{"compound": "the reaction AlH2I* → AlHI* + H* on Al/Cu-terminated θ-CuAl2(101)", "method": "rev-vdW-DF2", "remark": "this method missed its lab check", "barrier height from the adsorbed reactant to the transition state [eV]": 0.16, "TS energy vs. gas-phase reactant [eV]": -1.45}
{"compound": "single Co atom adsorbed on Fe(100)", "method": "r2SCAN+rVV10", "remark": "this method missed its lab check on metal adatoms", "E_ads (vs. isolated atom, negative = bound) [eV]": -4.429}